Task: estimate the DFT (LDA) result for TaMoSSe₃ (space group P3m1, #156).
Answer: formation energy from the elements -0.87 eV/atom